compound & symmetry & system & theory & result \\
\hline
C$_3$H$_9$Cl$_2$CuNO$_2$ & P2$_1$/c & - & r2SCAN+rVV10 & Cu quadrupolar coupling constant C$_Q$ (absolute value) 75.5 MHz; highest Cu NQR frequency 37.8 MHz \\
Ni$_4$ZnAl & C2/m & - & r²SCAN & second-order elastic constant C$_{46}$ -29.2 GPa \\
Cs3NaBe2H8 & P-3m1 & - & r²SCAN & EFG V$_{zz}$ (Na) 0.33 ×10²¹ V/m²; quadrupole asymmetry parameter for sodium 0.00; Na quadrupolar coupling constant C$_Q$ (absolute value) 0.838 MHz; highest Na NQR frequency 0.419 MHz; EFG V$_{zz}$ (Be) -0.149 ×10²¹ V/m²; quadrupole asymmetry parameter for beryllium 0.00 \\
BaCu$_4$Zn$_9$ & I4/mcm & - & r²SCAN & ΔH$_f$ -0.18 eV per atom \\
NaCo2InF8 & Cmmm & - & r2SCAN+U & Bader partial charge averaged over Na sites 0.90 e; Bader partial charge averaged over Co sites 1.56 e; Bader partial charge averaged over In sites 2.21 e; Bader partial charge averaged over F sites -0.78 e \\
BaAg$_2$SnSb$_2$ & P$\bar{3}$m1 & - & r2SCAN+rVV10 & EFG V$_{zz}$ (Sn) -3.04 ×10²¹ V/m²; quadrupole asymmetry parameter for tin 0.00; EFG V$_{zz}$ (Sb) -6.37 ×10²¹ V/m²; quadrupole asymmetry parameter for antimony 0.00; Sb quadrupolar coupling constant C$_Q$ (absolute value) 83.7 MHz; highest Sb NQR frequency 25.1 MHz \\
Ta3Mo13 & Amm2 & - & r²SCAN & ΔH$_f$ -0.10 eV per atom \\
Ru$_2$MoGa & Fm$\bar{3}$m & - & r²SCAN & orbital-resolved DOS at E$_F$ for Ru 4d (eV⁻¹ per Ru atom) 0.39; orbital-resolved DOS at E$_F$ for Mo 4d (eV⁻¹ per Mo atom) 1.30; orbital-resolved DOS at E$_F$ for Ga 4s (eV⁻¹ per Ga atom) 0.040; orbital-resolved DOS at E$_F$ for Ga 4p (eV⁻¹ per Ga atom) 0.028 \\
HfZrPt$_2$Cu$_2$In$_2$ & P$\bar{4}$m2 & - & r²SCAN & N(E$_F$) including spin-orbit coupling 0.34 per eV per atom \\
SrZn$_2$N$_2$ & P$\bar{3}$m1 & - & r²SCAN & 3d orbital population per Zn atom (occupied states) 10; occupied Zn 3d band center relative to the valence band maximum -6.36 eV; 2p orbital population per N atom (occupied states) 4.8; occupied N 2p band center relative to the valence band maximum -2.41 eV \\
CsGa2H3P2O10 & P21/c & - & r²SCAN & average Bader volume per Cs atom 36.9 Å3; average Bader volume per Ga atom 6.9 Å3; average Bader volume per H atom 1.7 Å3; average Bader volume per P atom 2.8 Å3; average Bader volume per O atom 15.2 Å3 \\
NiPd$_6$Sb & C2/m & 121Sb Mössbauer spectroscopy & r²SCAN & Sb Mössbauer isomer shift with respect to InSb 1.69 mm/s; signed quadrupole coupling constant (QCC) of Sb 3.26 mm/s; EFG V$_{zz}$ (Sb) -7.43 ×10²¹ V/m²; quadrupole asymmetry parameter for antimony 0.05 \\
C$_{12}$H$_{22}$Co$_5$O$_{14}$ & P$\bar{1}$ & - & r2SCAN+rVV10 & CBM effective mass 45.00 m₀ \\
Ba$_8$Nb$_7$O$_{24}$ & P3m1 & - & r²SCAN & orbital-resolved DOS at E$_F$ for Ba 5d (eV⁻¹ per Ba atom) 0.025; orbital-resolved DOS at E$_F$ for Nb 4d (eV⁻¹ per Nb atom) 0.56; orbital-resolved DOS at E$_F$ for O 2p (eV⁻¹ per O atom) 0.030 \\
KNa$_2$CuF$_8$ & P$\bar{1}$ & - & HSE & calculated E$_{gap}$ 1.98 eV \\
V$_3$Te$_4$Se$_2$ & C2/m & - & r2SCAN+rVV10 & net magnetization 0.51 μB/atom \\
C$_5$H$_4$ClN$_3$O$_2$ & Pnma & - & r2SCAN+rVV10 & 2p orbital population per C atom (occupied states) 2.5; occupied C 2p band center relative to the valence band maximum -5.12 eV; 1s orbital population per H atom (occupied states) 0.6; occupied H 1s band center relative to the valence band maximum -6.55 eV; 2p orbital population per O atom (occupied states) 4.4; occupied O 2p band center relative to the valence band maximum -3.32 eV \\
Mg$_3$Au$_2$Ga$_4$ & C2/m & - & r²SCAN & bulk modulus B$_0$ 72 GPa \\
Rh$_3$Ga & I4/mmm & - & r²SCAN & second-order elastic constant C$_{11}$ 320 GPa; second-order elastic constant C$_{12}$ 207 GPa; second-order elastic constant C$_{13}$ 192 GPa; second-order elastic constant C$_{33}$ 349 GPa; second-order elastic constant C$_{44}$ 137 GPa; second-order elastic constant C$_{66}$ 115 GPa \\
TiTaMo$_6$ & P4/mmm & - & r²SCAN & second-order elastic constant C$_{11}$ 363 GPa; second-order elastic constant C$_{12}$ 214 GPa; second-order elastic constant C$_{13}$ 155 GPa; second-order elastic constant C$_{33}$ 424 GPa; second-order elastic constant C$_{44}$ 73.3 GPa; second-order elastic constant C$_{66}$ 134 GPa \\
YbCu4In & F-43m & - & r²SCAN & N(E$_F$) including spin-orbit coupling 0.91 per eV per atom \\
Ba$_6$PN$_2$I$_3$ & C2/m & - & r2SCAN+rVV10 & ΔH$_f$ -1.43 eV per atom \\
La2PI2 & P-3m1 & - & r2SCAN+rVV10 & Bader partial charge averaged over La sites 1.64 e; Bader partial charge averaged over P sites -1.90 e; Bader partial charge averaged over I sites -0.69 e \\
Li$_4$CuNi$_3$O$_8$ & C2/m & - & HSE & largest magnitude of the magnetisation integrated over one Ni-centred atomic sphere 0.90 μB; largest magnitude of the magnetisation integrated over one O-centred atomic sphere 0.12 μB \\